Calculated properties

Cd2Zn3SSe4 [R3m]
functional: r2SCAN
ΔHf: -0.81 eV atom⁻¹

rhombohedral NiAl₄ [R-3m, #166]
functional: HSE06
ΔHf: -0.20 eV atom⁻¹

monoclinic Al₃InSe₈ [Cm, #8]
functional: rVV10
reciprocal of the direction-averaged inverse hole effective mass: 0.602 m0
highest zone-center phonon frequency of the computed cell: 337.0 1/cm

tetragonal AgAlSe₂ [P-4m2, #115]
functional: HSE06
calculated direct gap Eg,dir: 1.829 eV
measured: AgAlSe2 (chalcopyrite, I-42d): band gap 2.55 eV